{"formula": "Pb4Th5", "sg": "#193", "xc": "DFT (r2SCAN)", "magnetization M [μ_B/atom]": 0.0}
{"formula": "V4O7", "sg": "#2", "case": "element: V", "xc": "PBEsol+U+V (U and V by linear response)", "highest PBEsol+U+V on-site magnetic moment [μ_B]": 1.49}
{"formula": "Sc3Si5(10-10) surface", "sg": "#189", "xc": "DFT (PBEsol)", "WF [eV]": 4.1}
{"formula": "In2Ta2NbS6", "sg": "P-62m", "xc": "r²SCAN+rVV10", "crystallographic density Dx [g cm⁻³]": 6.33, "signed distance to the hull of all other phases (positive above) [meV atom⁻¹]": 18, "cohesive energy of the solid [eV atom⁻¹]": 5.38, "electronic DOS g(EF) [per eV per atom]": 0.25}
{"formula": "Rh3Ni(1 1 0) surface", "sg": "#139", "xc": "DFT (PBEsol)", "surface energy γ [J m-2]": 2.8}
{"formula": "Cu3Pt2Sm", "sg": "#191", "xc": "DFT (r2SCAN)", "bulk elastic modulus [GPa]": 152}
{"formula": "Al3Rh6Fe", "sg": "#11", "xc": "DFT (r2SCAN)", "remark": "the magnetic order is undecided", "maximum local magnetic moment [μ_B]": 3.47, "magnetisation μ0M [T]": 0.00, "absolute DOS spin polarization at EF [%]": 0.00, "min(E_non-FM) − EFM [meV per magnetic atom]": -2}
{"formula": "HfSr2Li2Se5", "sg": "#12", "xc": "DFT (r2SCAN)", "cell volume per atom [A^3/atom]": 25}